First-principles data

Formula; Symmetry; Case; Functional; Result
cubic LiVAu6; Fm-3m; -; r2SCAN; bulk modulus 129 GPa
tetragonal MgSb2; I4122; temperature: 300, bands: hse06, carriers: holes, doping: 19; strained cells' levels (r²SCAN, without spin-orbit coupling); hole deformation potential 1.0 eV
triclinic Mo3AlGe3Si2; P1; -; r2SCAN; "calculated density 7.55 g/cm3; decomposition energy (negative if stable) 39 meV atom⁻¹; cohesive energy E_c 4.86 eV/atom; N(E_F) 0.32 per eV per atom"
rhombohedral LiTaN2; R-3m; -; HSE06; "calculated minimum direct band gap 2.97 eV; calculated band gap with SOC 2.06 eV"
rhombohedral SrSi(BO3)2; R-3; (10-14) facet; r2SCAN; surface energy per unit area 0.7 J m⁻²
orthorhombic SbBrF2; Cmc21; -; HSE06; "calculated minimum direct band gap 4.80 eV; calculated band gap with SOC 4.55 eV"
Sr2AlNbO6; Fm-3m; temperature: 300; Boltzmann equation in the hybrid HSE06; "average lattice thermal conductivity at 300 K from the Boltzmann transport equation (HSE06) 9.38 W/m·K; lowest principal lattice thermal conductivity (LTC) at 300 K from an HSE06 phonon BTE calculation 9.38 W/m·K; ratio of maximum to minimum directional lattice thermal conductivity at 300 K from the Boltzmann transport equation with HSE06 1.00; HSE06-BTE average phonon linewidth normalized by frequency at 300 K 2.08 %; relative coherence contribution to the lattice thermal conductivity at 300 K (BTE, HSE06) 7.40 %"
tetragonal Sr2Te5Cl2; P-4m2; -; rev-vdW-DF2; volume 32 Å3/atom